DFT results

Ba<sub>4</sub>PdCuZn<sub>2</sub> [P-6m2], substitutional Au impurity at the Pd site, 1 out of 4; rev-vdW-DF2; N(E) within ~0.4 eV of E<sub>F</sub>: 0.818 states/eV per atom
ordered HfTa<sub>1.5</sub>Nb<sub>0.5</sub>C<sub>3</sub> [P-1], neutral Ta antisite on the Hf site, periodic cell with 24 atoms; DFT (PBEsol); N(E) within ~0.4 eV of E<sub>F</sub>: 0.298 states/eV per atom
NiAs-type AlP [P6<sub>3</sub>/mmc]; N12-SX; N(E) within ~0.4 eV of E<sub>F</sub>: 0.101 states/eV per atom
Mg<sub>10</sub>Zn<sub>3</sub>Ga<sub>3</sub> [P-62m], neutral Zn antisite on the Ga site, periodic cell with 32 atoms; r2SCAN meta-GGA; N(E) within ~0.4 eV of E<sub>F</sub>: 0.353 states/eV per atom